Simulation summary

| Formula | Functional | Remark | Electronic contribution to the dielectric constant | ε(0) |
|---|---|---|---|---|
| amorphous Al38Hf32Sc16Ta14 oxide | r2SCAN+rVV10 | a learned potential made the glass | 3.86 | 15.7 |
| melt-quenched amorphous Si-Zr-La-O-N (cation ratio Si:Zr:La = 66:19:15, N/(N+O) = 0.35) | r2SCAN+rVV10 | a learned potential made the glass | 3.76 | 12.7 |
| melt-quenched amorphous SiAlBOx (Si:Al:B = 49:26:25) | r2SCAN+rVV10 | a learned potential made the glass | 2.23 | 4.25 |
| amorphous In49Zn26Sn25 oxide | r2SCAN+rVV10 | a learned potential made the glass | 4.39 | 14.6 |
| melt-quenched amorphous boron aluminum oxide (B0.58Al0.42O1.5) | r2SCAN+rVV10 | a learned potential made the glass | 2.43 | 5.46 |
| melt-quenched amorphous LaHfZrOx (La:Hf:Zr = 64:30:6) | r2SCAN+rVV10 | a learned potential made the glass | 4.30 | 25.7 |
| melt-quenched amorphous Hf-Al-O-N (cation ratio Hf:Al = 88:12, N/(N+O) = 0.5) | r2SCAN+rVV10 | a learned potential made the glass | 5.83 | 23.8 |
| melt-quenched amorphous tantalum niobium hafnium oxide (Nb/(Ta+Nb+Hf) = 0.12, Hf/(Ta+Nb+Hf) = 0.1) | r2SCAN+rVV10 | a learned potential made the glass | 4.24 | 19.5 |
| melt-quenched amorphous (Hf0.58Zr0.42)O2 | r2SCAN+rVV10 | a learned potential made the glass | 4.46 | 20.6 |
| amorphous Sn54Al24Zn22 oxide | r2SCAN+rVV10 | a learned potential made the glass | 3.90 | 13.9 |
| melt-quenched amorphous ZnInZrOx (Zn:In:Zr = 39:31:30) | r2SCAN+rVV10 | a learned potential made the glass | 4.37 | 18.9 |
| melt-quenched amorphous Hf-Al-Zr-O-N (cation ratio Hf:Al:Zr = 80:15:5, N/(N+O) = 0.27) | r2SCAN+rVV10 | a learned potential made the glass | 5.09 | 22.4 |
| melt-quenched amorphous Ti-Zr-O (cation ratio Ti:Zr = 84:16) | r2SCAN+rVV10 | a learned potential made the glass | 5.67 | 33.6 |
| melt-quenched amorphous niobium hafnium oxide (Hf/(Nb+Hf) = 0.24) | r2SCAN+rVV10 | a learned potential made the glass | 4.43 | 21.4 |
| melt-quenched amorphous titanium hafnium bismuth oxide (Hf/(Ti+Hf+Bi) = 0.11, Bi/(Ti+Hf+Bi) = 0.08) | r2SCAN+rVV10 | a learned potential made the glass | 5.55 | 31.9 |
| melt-quenched amorphous AlHfLaOx (Al:Hf:La = 65:19:16) | r2SCAN+rVV10 | a learned potential made the glass | 3.37 | 13.0 |
| amorphous Ge19Se47S22Te12 | r2SCAN+rVV10 | a learned potential made the glass | 6.43 | 8.40 |
| melt-quenched amorphous SiPMgOx (Si:P:Mg = 71:15:14) | r2SCAN+rVV10 | a learned potential made the glass | 2.29 | 4.81 |
| melt-quenched amorphous NbTiOx (Nb:Ti = 61:39) | r2SCAN+rVV10 | a learned potential made the glass | 5.02 | 26.7 |
| amorphous Al86Ti14 oxide | r2SCAN+rVV10 | a learned potential made the glass | 3.18 | 10.5 |
| melt-quenched amorphous Si-B-O-N (cation ratio Si:B = 76:24, N/(N+O) = 0.3) | r2SCAN+rVV10 | a learned potential made the glass | 2.64 | 4.79 |
| melt-quenched amorphous Si-Ba-Mg-O-N (cation ratio Si:Ba:Mg = 72:19:9, N/(N+O) = 0.59) | r2SCAN+rVV10 | a learned potential made the glass | 3.38 | 9.47 |
| amorphous C43H32Si15B10 at 2.327 g/cm³ | r2SCAN+rVV10 | a learned potential made the glass | 5.81 | 7.83 |
| melt-quenched amorphous SiAlOx (Si:Al = 66:34) | r2SCAN+rVV10 | a learned potential made the glass | 2.29 | 4.77 |
| melt-quenched amorphous AlMgO (atomic ratio Al:Mg:O = 28.6:14.3:57.1) | r2SCAN+rVV10 | a learned potential made the glass | 2.76 | 8.75 |
| melt-quenched amorphous Sn-In-Zn-O (cation ratio Sn:In:Zn = 42:37:21) | r2SCAN+rVV10 | a learned potential made the glass | 4.35 | 16.5 |
| amorphous Ti72Si28 oxide | r2SCAN+rVV10 | a learned potential made the glass | 4.25 | 17.4 |
| an amorphous solid of 24.7% Li2O, 75.3% B2O3 by moles | r2SCAN+rVV10 | a learned potential made the glass | 2.37 | 5.53 |
| melt-quenched amorphous Al-Si-B-O-N (cation ratio Al:Si:B = 37:34:29, N/(N+O) = 0.24) | r2SCAN+rVV10 | a learned potential made the glass | 2.75 | 6.13 |
| melt-quenched amorphous AlSiSrOx (Al:Si:Sr = 59:33:8) | r2SCAN+rVV10 | a learned potential made the glass | 2.61 | 7.79 |
| amorphous Ti63La37 oxide | r2SCAN+rVV10 | a learned potential made the glass | 4.77 | 28.3 |
| melt-quenched amorphous SiPYOx (Si:P:Y = 63:25:12) | r2SCAN+rVV10 | a learned potential made the glass | 2.35 | 5.11 |